Calculated properties

At the r²SCAN level, Ti$_{5}$CN$_{4}$ [No. 187] shows a magnetic moment per atom of 0.16 μB/atom.
At the r2SCAN+D3(BJ)-ATM level, MoCu$_{2}$Al [No. 194] shows a magnetic moment per atom of 0.30 μB/atom.